First-principles data

According to revPBE, a two-dimensional crystal of BiCl<sub>3</sub> (bismuth trichloride) (+0.8% uniaxial strain in its plane, at right angles to a shortest lattice vector) has an electron effective mass m* of 0.84 m₀.
At the LAK level, monoclinic YScTaNbO<sub>8</sub> [P2, No. 3] (-3.6% uniaxial strain along [001]) shows an electron effective mass m* of 2.19 m₀.
According to rev-vdW-DF2, ZnSn2GeO4 [Cm] (at 2 GPa) has an electron effective mass m* of 1.12 m₀.
According to PBE+D4, Al2Se3 [R3] (+2.25% biaxial strain in the (0001) plane, other dimensions held) has an electron effective mass m* of 0.18 m₀.
At the r²SCAN level, a two-dimensional crystal of Mg<sub>2</sub>Br<sub>3</sub>F shows an electron effective mass m* of 0.55 m₀.
According to rev-vdW-DF2, trigonal Sn<sub>2</sub>PtS<sub>5</sub>Se [P3m1, No. 156] has an electron effective mass m* of 0.38 m₀.
At the LAK level, monoclinic ordered Si<sub>0.25</sub>Ge<sub>0.75</sub>S<sub>2</sub> [C2, No. 5] shows an electron effective mass m* of 0.66 m₀.
At the vdW-DF-C09 level, orthorhombic ordered Sn<sub>0.5</sub>Ge<sub>0.25</sub>Si<sub>0.25</sub>O<sub>2</sub> [Pmmm, No. 47] (+1.6% uniaxial strain along [100]) shows an electron effective mass m* of 0.18 m₀.
According to GGA-PBEsol, tetragonal In<sub>2</sub>Ga<sub>5</sub>N<sub>7</sub> [I-4m2, No. 119] has an electron effective mass m* of 0.10 m₀.
According to GGA-PBE, monoclinic ordered HfPtS<sub>3.5</sub>Se<sub>0.5</sub> [Cm, No. 8] has an electron effective mass m* of 0.44 m₀.
At the GGA-PBE level, tetragonal Li<sub>2</sub>TaSbO<sub>6</sub> [P4/m, No. 83] shows an electron effective mass m* of 0.35 m₀.
According to GFN1-xTB (tight binding), orthorhombic ordered W<sub>0.25</sub>Mo<sub>0.75</sub>S<sub>2</sub> [Imm2, No. 44] (remark: doubtful: it relaxed to a cell whose proportions differ from the given one's by over 8%) has an electron effective mass m* of 0.83 m₀.
According to GGA-PBEsol, AlBN2 [P3m1] has an electron effective mass m* of 0.49 m₀.
According to GFN1-xTB (tight binding), a two-dimensional crystal of ZrSSe (-0.8% biaxial strain in its plane) has an electron effective mass m* of 1.04 m₀.
At the GGA-PBEsol level, rhombohedral In<sub>4</sub>GaAl<sub>2</sub>P<sub>7</sub> [R3m, No. 160] (at 1 GPa) shows an electron effective mass m* of 0.13 m₀.
At the GGA-PBEsol level, m-hafnium dioxide (-0.5% biaxial strain in the (100) plane) shows an electron effective mass m* of 1.32 m₀.